DFT results

At the DFT (PBEsol) level, a Pu2Pt(001) slab [Pnma] (9.2 Å thick film) shows a mean distance to the nearest neighbour of 2.850 Å, a distance between the film's outermost nuclei of 7.558 Å and a shortest distance between two atoms of 2.791 Å.
At the DFT (PBEsol) level, an AuSbS2(001) slab [P-1] (11.9 Å thick film) shows an ionization energy of 5.6 eV.